Simulation summary

formula	case	functional	remark	¹⁷O NMR quadrupolar coupling parameter C_Q [MHz]
amorphous InGaZnO4 of low density (5.53 g/cm³)	O atom (bonded to 3 Ga at 1.85 to 1.92 Å), defect-free, quenched sample 8	r2SCAN with semicore states	such values missed their lab check; a learned potential made the glass	5.36